First-principles data

r2SCAN predicts that H interstitial in amorphous InGaZnO$_{4}$ (-1 charge state, Ga–OH–In hydroxyl, d(Ga–O) = 1.98 Å, d(In–O) = 2.14 Å, d(H···O) = 1.82 Å to the next O) (remark: a learned potential made the glass; this method's wavenumbers just missed their lab check) has a harmonic O-H stretching frequency of 3276 cm⁻¹, an O–H bond distance of 0.988 Å and a Bader net charge on hydrogen of 0.62 e.